First-principles data

r²SCAN gives Rh on Mg's site in MgO (Fm-3m) (charge +1) an average net Bader charge of 6 oxygen atoms at a distance of 2.1 Å from the defect centre of -1.47 e, an average net Bader charge of 9 magnesium atoms at a distance of 3.0 Å from the defect centre of 1.67 e and an average net Bader charge of 2 magnesium atoms at a distance of 4.2 Å from the defect centre of 1.67 e.
r²SCAN gives the Ge_Y-V_Y complex in cubic yttria (Ia-3, #206) (q = -2, Y sites with Y–O = 2.28 Å (×6) and Y–O = 2.25–2.33 Å (×6), respectively) a Bader atomic charge at a single O site (distance to defect centre: 3.1 Å) of -1.43 e, a Bader atomic charge at a single O site (distance to defect centre: 3.4 Å) of -1.43 e, a Bader atomic charge at a single O site (distance to defect centre: 3.5 Å) of -1.38 e, a Bader atomic charge at a single O site (distance to defect centre: 3.8 Å) of -1.42 e, a Bader atomic charge at a single O site (distance to defect centre: 4.1 Å) of -1.43 e and a Bader atomic charge at a single O site (distance to defect centre: 4.2 Å) of -1.42 e.
r²SCAN on r²SCAN+rVV10 geometries predicts that an O atom (in HI2OTi; bonded to H and Ti, and to Ti of the surface; donating an H bond to O) of the adsorbed product of the step O-TiI3* + H2O → O-TiI2(OH)* + HI (earlier: TiI4 binds at O-H and loses I as HI) on hydroxylated anatase TiO2(001) slab with 4.7 terminally bound OH per nm² of surface (surface concentration Γ = 0.78 nm⁻²) (remark: the real surface's full reconstruction is left out; the product may have lower forms) has a net Bader charge of the oxygen atom in the ground state of -1.27 e, a Bader atomic charge q(O) in the core-hole final state, hole charge counted of -0.84 e and an extra electrons in the adsorbate's Bader volumes with the core hole relative to the ground state (overestimate of charge transfer) of 0.28.
r²SCAN on r²SCAN+rVV10 geometries predicts that a surface O atom (bonded to H and Al, and to Al of the adsorbate; donating an H bond to O; level with the adsorbate-free surface's top heavy atom) beside intact adsorbed AlMe3 on AlN(10-10), with one OH on each top Al and one H on each top N (coverage 1.08 per nm²) (remark: the surface is metastable, as it has a lower form) has a net Bader charge of the oxygen atom in the ground state of -1.58 e and a Bader atomic charge q(O) in the core-hole final state, hole charge counted of -0.94 e.